Calculated properties

Within MVS, Cd3HgZn2Te6 (space group P3m1) is found to have a hole effective mass (harmonic mean over directions) of 0.359 mₑ.

Within DFT-r2SCAN, Mg4SnC2Sb (space group P-6m2) is found to have a mean atomic volume of 18.1 Å³/atom.

Within DFT-HSE06, CoSi (space group Pnma) (-2.4% biaxial strain in the (001) plane) is found to have a mean atomic volume of 10.8 Å³/atom.

Measurements on unstrained BeO (wurtzite, P63mc) find a band gap of 10.59 eV. β-BeO (-2% biaxial strain parallel to (110)) was studied in evGW@r2SCAN, where its calculated band gap equals 11.25 eV.

AgSnSeF (space group P4/nmm) was studied in N12, where its lowest zone-center optical phonon frequency (negative if imaginary) equals -70.70 cm^-1.

Cd5OTe4 (space group I-4m2) was studied in DFT-HSE06, where its lowest zone-center optical phonon frequency (negative if imaginary) equals 23.89 cm^-1.

Mg2ZnO3 (space group Immm) (+1.2% [010]/[100] shear strain) was studied in GLLB-SC, where its calculated band gap equals 5.26 eV.

TaSi2 (space group Cmcm) (at the lattice parameters of HfSi2) was studied in DFT-r2SCAN, where its lowest zone-center optical phonon frequency (negative if imaginary) equals 47.80 cm^-1.